Calculated properties

HSE predicts that a nearest-neighbor F_O–V_Al pair in α-aluminum(III) oxide [R-3c, rhombohedral] (charge -1, spin 1/2, about C1 symmetry, nucleus: Al with 6 O at 1.75 to 2.08 Å, 1.94 Å from the atom with the most spin) (remark: the isotropic part lacks core polarization) has a ²⁷Al principal hyperfine constant Aii (smallest in magnitude) of -12.6 MHz, a ²⁷Al principal hyperfine constant Aii (middle in magnitude) of -16.4 MHz and an aluminum-27 A-tensor principal value with the largest magnitude of -16.5 MHz.